parallel bilayer of CdI2-type PbBr2 with its upper layer shifted 1/6 of the cell's long diagonal from AbC CaB stacking, upper-case anion and lower-case cation sites, lettered from below, AbC AbC located at 1/3; r2SCAN+rVV10 (remark: not checked against measurements); energy relative to AbC AbC stacking: 52.10 meV per unit cell; interlayer spacing between the facing atomic planes: 3.538 Å
a bilayer of SnSSe (Se-Sn-S from the bottom) on PtSe2 midway between AbC AbC and AbC BcA stacking, sites lettered from the bottom, anions in capitals, strained to a common lattice; r2SCAN+rVV10 (remark: not checked against measurements); energy relative to AbC AbC stacking: 14.75 meV per unit cell; interlayer spacing between the facing atomic planes: 3.210 Å; electrostatic potential step (vacuum above minus below): -211.8 mV
a parallel bilayer of MgCl2 on HfS2 with its upper layer shifted 5/6 of the cell's long diagonal from AbC CaB stacking, sites lettered from the bottom, anions in capitals, strained to a common lattice, AbC AbC is at 1/3; r2SCAN+rVV10 (remark: not checked against measurements); energy relative to AbC AbC stacking: 36.17 meV per unit cell; interlayer spacing between the facing atomic planes: 3.447 Å; electrostatic potential step (vacuum above minus below): 77.0 mV